First-principles data

| crystal | space group | theory | remark | result |
|---|---|---|---|---|
| Y4N2Te3 | C2/m | PET-MAD-S 1.6 (machine-learned potential) | - | shear modulus (Hill average) 31.42 GPa; Young's modulus (Hill average) 79.34 GPa; Poisson's ratio (Hill average) 0.263; longitudinal speed of sound in a polycrystal 4.258 km/s; transverse speed of sound in a polycrystal 2.417 km/s; elastic Debye temperature 269.1 K |
| PtPdNi2 | R3m | SevenNet-0 (machine-learned potential) | - | shear modulus (Hill average) 60.49 GPa; Young's modulus (Hill average) 165.3 GPa; elastic constant C11 298.5 GPa; elastic constant C12 174.6 GPa; elastic constant C13 140.4 GPa; elastic constant C33 352.8 GPa |
| BeSe2 | Pa-3 | GGA-PBEsol | - | shear modulus (Hill average) 53.65 GPa; Young's modulus (Hill average) 131.4 GPa; elastic constant C11 126.5 GPa; elastic constant C12 56.05 GPa; elastic constant C44 71.14 GPa; Poisson's ratio (Hill average) 0.225 |
| In2GeTe | I-42d | GGA-PBEsol | - | shear modulus (Hill average) 19.09 GPa; Young's modulus (Hill average) 49.70 GPa; elastic constant C11 57.90 GPa; elastic constant C12 34.22 GPa; elastic constant C13 33.04 GPa; elastic constant C33 60.15 GPa |
| FeCoNi2Pt4 | I4/mmm | EAM (force field) | - | shear modulus (Hill average) 57.71 GPa; Young's modulus (Hill average) 159.1 GPa; highest zone-centre vibration of the computed cell 243.8 cm⁻¹; Poisson's ratio (Hill average) 0.378; longitudinal speed of sound in a polycrystal 4.225 km/s; transverse speed of sound in a polycrystal 1.869 km/s |
| Mn3Co2Te6 | R-3 | r²SCAN | doubtful | shear modulus (Hill average) 25.83 GPa; Young's modulus (Hill average) 67.67 GPa; elastic constant C11 100.4 GPa; elastic constant C12 41.41 GPa; elastic constant C13 45.74 GPa; elastic constant C33 72.22 GPa |
| ordered ZrSiTe0.5Se0.25S0.25 | I4mm | PET-OMat-S (machine-learned potential) | - | shear modulus (Hill average) 51.93 GPa; Young's modulus (Hill average) 124.1 GPa; highest zone-centre vibration of the computed cell 329.7 cm⁻¹; energy of mixing from Zr2Si2TeSe and Zr2Si2TeS in the P4mm structure 2.841 meV/atom; Poisson's ratio (Hill average) 0.195; longitudinal speed of sound in a polycrystal 4.893 km/s |
| Hf3RuZn2 | P4/mmm | MACE-MPA-0 (machine-learned potential) | - | shear modulus (Hill average) 54.60 GPa; Young's modulus (Hill average) 144.0 GPa; elastic constant C11 188.0 GPa; elastic constant C12 117.8 GPa; elastic constant C13 102.3 GPa; elastic constant C33 172.3 GPa |
| V6CrMo4In | Imm2 | SevenNet-l3i5 (machine-learned potential) | - | shear modulus (Hill average) 44.83 GPa; Young's modulus (Hill average) 126.2 GPa; highest zone-centre vibration of the computed cell 285.1 cm⁻¹; energy of mixing from V6Cr5In and V6Mo5In in the Immm structure -15.08 meV/atom; Poisson's ratio (Hill average) 0.407; longitudinal speed of sound in a polycrystal 5.958 km/s |
| YPd4Sb2 | P4_2/mnm | SevenNet-0 (machine-learned potential) | - | shear modulus (Hill average) 25.12 GPa; Young's modulus (Hill average) 70.47 GPa; elastic constant C11 130.8 GPa; elastic constant C12 108.2 GPa; elastic constant C13 109.7 GPa; elastic constant C33 183.6 GPa |
| SrNb2O6 | P-31m | GGA-PBEsol | - | shear modulus (Hill average) 42.50 GPa; Young's modulus (Hill average) 111.8 GPa; elastic constant C11 233.5 GPa; elastic constant C12 128.0 GPa; elastic constant C13 54.64 GPa; elastic constant C33 96.77 GPa |
| Ru3CoRh2Al6 | Cmmm | PET-OMat-S (machine-learned potential) | - | shear modulus (Hill average) 103.5 GPa; Young's modulus (Hill average) 262.6 GPa; highest zone-centre vibration of the computed cell 362.3 cm⁻¹; energy of mixing from RuCoAl2 and RuRhAl2 in the P4/mmm structure 7.210 meV/atom; Poisson's ratio (Hill average) 0.268; longitudinal speed of sound in a polycrystal 6.547 km/s |